Simulation summary

r2SCAN gives grossular (Ca₃Al₂Si₃O₁₂) a dω/dP of the highest-frequency phonon of 4.8 cm-1/GPa, a mode Grüneisen parameter of the highest-frequency phonon of 0.81, a minimum phonon Gruneisen parameter with a low-frequency cutoff of 50 cm-1 of 0.49 and an elastic bulk modulus of 171 GPa. Measurements on it find a bulk modulus of 169.1 GPa (grossular).
r²SCAN+U gives CuCoP₂O₇ (space group #1) (remark: without LO-TO splitting) a highest optical phonon frequency at Γ of 1140 cm-1.
r2SCAN predicts that Gd₂CF₂ (space group #164) (600 K) has an intragranular κ_lat along the a axis (grain size 100 nm) of 2.8 W m-1 K-1, an intragrain lattice thermal conductivity along b for a grain size of 100 nm of 2.8 W m-1 K-1 and a lattice contribution to the thermal conductivity along c within one grain of size 100 nm of 1.7 W m-1 K-1.
HSE06+SOC gives electrons in La₃TaO₇ (space group #2) a largest ratio of power factor to scattering time at 300 K of 11 ×10¹⁰ W/(m K² s), a largest ratio of power factor to scattering time at 600 K of 21 ×10¹⁰ W/(m K² s) and a largest ratio of power factor to scattering time at 900 K of 28 ×10¹⁰ W/(m K² s).
r2SCAN gives LuY₃O₆ (space group #5) (remark: signs depend on the cell's orientation) a r12 Pockels coefficient of 0.18 pm/V, a r61 Pockels coefficient of 0.13 pm/V, a r22 Pockels coefficient of 0.13 pm/V, a r43 Pockels coefficient of -0.10 pm/V, a r63 Pockels coefficient of 0.04 pm/V and a r41 Pockels coefficient of -0.04 pm/V.
r2SCAN predicts that AgZnRhF6 (space group P-31c) (at 300 K) has a κL of 1.7 W m-1 K-1, a kL (no isotope scattering) of 1.7 W m-1 K-1, a lattice thermal conductivity κL for 100 nm grains of 1.5 W m-1 K-1, a phonon thermal diffusivity Dph of 0.69 mm²/s, an isochoric volumetric heat capacity of 2.52 MJ/(m³ K) and a heat-capacity-weighted relative anharmonic linewidth (% of phonon frequency) of 3.6.
r2SCAN predicts that orthorhombic Fe₃B (space group #62) has a phonon free energy Fph(50 K) of 55 meV atom⁻¹, a phonon free energy Fph(100 K) of 54 meV atom⁻¹, a phonon free energy Fph(200 K) of 45 meV atom⁻¹, a phonon free energy Fph(298 K) of 27 meV atom⁻¹, a phonon free energy Fph(600 K) of -66 meV atom⁻¹ and a phonon free energy Fph(1000 K) of -247 meV atom⁻¹.
r2SCAN gives Mg₄P₆ON₁₂ (space group #217) (remark: without LO-TO splitting) a highest optical phonon frequency at Γ of 1144 cm-1.
r²SCAN+U predicts that BiMnSbO6 (space group P-31c) has a dω/dP of the highest-frequency phonon of 4.5 cm-1/GPa, a mode Grüneisen parameter of the highest-frequency phonon of 0.98, a minimum phonon Gruneisen parameter with a low-frequency cutoff of 50 cm-1 of -0.82 and an elastic bulk modulus of 149 GPa.
r²SCAN+SOC gives electrons in Na₂PtO₃ (space group #70) a S (300 K, doping 1e+18 cm⁻³) of -637 uV/K, a S (300 K, doping 1e+19 cm⁻³) of -440 uV/K, a S (300 K, doping 1e+20 cm⁻³) of -248 uV/K and a S (300 K, doping 1e+21 cm⁻³) of -94 uV/K.
r2SCAN predicts that HfTi2Ni4Sb4 (space group I-42m) (at 600 K) has a percentage ratio of third-order to harmonic forces under classical thermal sampling of 19, a 4ph percentage of the scattering rate of heat-carrying modes of 4 and an off-diagonal contribution to lattice thermal conductivity in percent of 4.
r2SCAN predicts that Na5Pr4Ge4O16F (space group I-4) has a Na c-axis RMS displacement at 298 K of 0.168 Å, a u_rms,⊥c(Na, 298 K) of 0.125 Å, a Pr c-axis RMS displacement at 298 K of 0.078 Å, a u_rms,⊥c(Pr, 298 K) of 0.072 Å, a Ge c-axis RMS displacement at 298 K of 0.068 Å and a u_rms,⊥c(Ge, 298 K) of 0.077 Å.
r²SCAN+SOC gives holes in Zr₃TiS₈ (space group #166) (remark: The undoped crystal's own electrons and holes change the coefficient by 10 μV/K or more up to 10¹⁸ per cm³ at 600 K and up to 10¹⁹ at 900 K, and the second set's often at heavier doping and lower temperature too. Those values hang on the gap, and on giving electrons and holes the same relaxation time. r2SCAN usually makes a gap too narrow. HSE06 gives these bands a gap of 1.28 eV) a largest ratio of power factor to scattering time at 300 K of 17 ×10¹⁰ W/(m K² s), a largest ratio of power factor to scattering time at 600 K of 41 ×10¹⁰ W/(m K² s) and a largest ratio of power factor to scattering time at 900 K of 68 ×10¹⁰ W/(m K² s).
r2SCAN predicts that ThAg2P2 (space group P-3m1) has a frequency of the highest phonon mode of 311 cm-1, a phonon band center of 154 cm-1, a Debye characteristic temperature from the first moment of the phonon spectrum of 296 K, a maximum phonon gap of 84 cm-1, a ZPVE of 28.7 meV atom⁻¹ and a specific isochoric heat capacity cv at T = 298 K of 0.231 J g⁻¹ K⁻¹.
r²SCAN+SOC predicts that holes in CaYCuS₃ (space group #63) has a largest ratio of power factor to scattering time at 300 K of 10 ×10¹⁰ W/(m K² s), a largest ratio of power factor to scattering time at 600 K of 26 ×10¹⁰ W/(m K² s) and a largest ratio of power factor to scattering time at 900 K of 37 ×10¹⁰ W/(m K² s).
r2SCAN gives Hf₂(CN₂)N₂ (space group #164) (remark: without LO-TO splitting) a highest optical phonon frequency at Γ of 2112 cm-1.